Calculated properties

orthorhombic AlSbO4 (Cmcm) was studied in r²SCAN, where its lowest optical phonon frequency at Γ (imaginary shown as negative) equals 97.54 cm^-1, its average κL at 300 K equals 9.196 W m-1 K-1 and its average lattice thermal conductivity of the isotopically pure crystal at 300 K equals 9.221 W m-1 K-1.